Simulation summary

Crystal & Space group & System & Theory & Remark & Result \\
\hline
unsupported (010) nanosheet comprising 8 cationic layers of orthorhombic Pca21-ZrO$_{2}$ & - & polarization along c, H$_{2}$O adsorbed on both sides, 2 per side per 27 Å² surface cell & HSE06 on r²SCAN+rVV10 geometries & this method missed its lab check; sensitive to the arrangement of H; the k-mesh can miss a band edge & ionization energy from the bulk VBM averaged over both surfaces 7.97 eV \\
bond scission in adsorbed SiCl$_{2}$I yielding SiClI* + Cl* on the Si/Ti-terminated (131) plane of the C54 polymorph of TiSi$_{2}$ (Miller indices for a < b < c) & - & - & rev-vdW-DF2 & not checked against measurements & reaction energy with each species adsorbed separately -1.14 eV \\
Al(EtCp) adsorbed on Al/Ni-terminated NiAl(110) & - & - & detailed balance with unit sticking on r²SCAN+rVV10//rev-vdW-DF2 & the same calculation in rev-vdW-DF2 missed its lab check on binding energies & log10(k$_{des}$/s⁻¹) at 200 °C -14.0; log10(k$_{des}$/s⁻¹) at 300 °C -8.4; log10(k$_{des}$/s⁻¹) at 400 °C -4.6 \\
bare Ru(0001) & - & reaction [C4H7O]* + Ru(tmm)(CO)3 → [C4H7O]Ru(tmm)(CO)2* + CO (Ru(tmm)(CO)3 = tricarbonyl(trimethylenemethane)ruthenium) at a full inhibitor layer of butanal (bound by butanal → C4H7O* + ½ H2; 3.8 per nm²), 1.57 nm² cell & optB88-vdW//r²SCAN+rVV10 & not checked against measurements & final-state energy with products adsorbed, relative to reactants at infinite separation -0.19 eV; net reaction energy with reactants and products at infinite separation 1.15 eV \\
gaseous P(OMe)3 & - & name: trimethoxyphosphine & ωB97M-V without VV10//ωB97X-D3(BJ) & not checked against measurements & α$_{iso}$ (static, electronic) 11.4 Å^3 \\
Mo & #229 & unsupported (100) film with a thickness of 1.1 nm, made, 7 layers of atoms, upper face decorated with ordered chlorine adatoms (10.1 nm⁻²), J ∥ [011], T = 300 K & PBEsol on rescaled r²SCAN geometries & not checked against measurements; the adsorbed atoms are so close that they probably repel and overlap & G$_{ball}$/W 12.4 G₀/nm; ballistic electrical conductance divided by cross-section area 0.878 ×10¹⁵ S/m²; area-normalized ballistic conductance relative to bulk 0.711; CRTA conductivity divided by the bulk value at identical τ 0.339 \\
amorphous mixed oxide of indium, gallium and zinc in the atomic proportions 1:2:1 & - & In atom (bonded to 6 O; 2.94 Å from the defect) at interstitial H (charge +1; as a hydroxyl; nearest metals Ga at 2.4 Å, In at 2.6 Å, In at 2.7 Å, In at 2.9 Å and In at 3.0 Å) & LAK on r²SCAN geometries & such values missed their lab check, which had only other elements; a learned potential made the glass & ¹¹⁵In nuclear quadrupole coupling constant (C_Q) -112 MHz \\
O_i in a-In-Ga-Zn-O (In:Ga:Zn = 10:1:1) & - & site that forms a peroxide in charge state 0, with one O bonded to Zn at 2.10 Å and In at 2.28 Å and the other to In at 2.18, 2.19 and 2.37 Å, E$_{F}$ at the CBM, relative to ½O$_{2}$ & r2SCAN & a learned potential made the glass; not checked against measurements, and a related check on crystals missed; one site in one model; includes a lasting rearrangement of the glass & formation energy in charge state -2 0.23 eV \\
DMAC (AlMe2Cl) on bare Ti(0001) & - & not dissociated, surface concentration 0.84E14 cm-2 & r²SCAN+rVV10 & the slab's magnetism is unchecked; the slab's magnetism is probably much exaggerated; at best metastable, as a reacted form is lower in r2SCAN+rVV10; some Bader basins are ill defined & net QTAIM charge of the adsorbate -1.97 e \\
amorphous mixed oxide of indium, gallium and zinc in the atomic proportions 3:1:2 & - & In atom (bonded to 5 O; 3.94 Å from the defect) at interstitial H (charge +1; as a hydroxyl; nearest metals Zn at 2.3 Å, Zn at 2.5 Å, Zn at 2.5 Å, In at 2.6 Å and In at 2.7 Å) & r2SCAN & not checked against measurements; a learned potential made the glass; without the cell's charged background, about 0.2 eV higher per unit of positive charge; with the core hole its sign may differ & ΔE$_{B}$(In 1s, initial state) with respect to the pristine-film In average 0.20 eV; ΔE$_{B}$(In 1s, initial state) with respect to the same site in the defect-free cell -0.13 eV \\
surface reaction SiHCH$_{3}$_ads → CH$_{3}$_ads + SiH_ads at the Ni/Si-terminated (111) surface of NiSi & - & - & rev-vdW-DF2 & this method missed its lab check & activation barrier relative to the adsorbed reactant 0.93 eV \\
nitrogen substituting for oxygen in amorphous indium gallium zinc oxide (In:Ga:Zn = 2:3:1) & - & at the oxygen site bound to gallium at 1.83 and 1.87 Å and to indium at 2.16 Å before defect formation & HSE06 (relaxed in HSE06) & a learned potential made the glass; not checked against measurements, and a related check on crystals missed; one site in one model & V_O filling energy per ½N$_{2}$ (charge 0 vacant, -1 occupied, ε$_{F}$ at the CBM, negative if energy is released) -0.27 eV; V_O filling energy per ½N$_{2}$ (charge +2 vacant, -1 occupied, ε$_{F}$ at the CBM, negative if energy is released) -0.29 eV \\